Computed values

Compound  Case  Functional  CN_eff(Si)  Average bond length of Si [Å]  CN_eff(N)  Average bond length of N [Å]
zb-Al0.67Sc0.33N:Zn,Si with Zn on 2.08% and Si on 2.08% of cation sites  stress-free, one quasi-random Al30Sc16SiZnN48 cell  r2SCAN+rVV10  4.0  1.788  3.8  1.946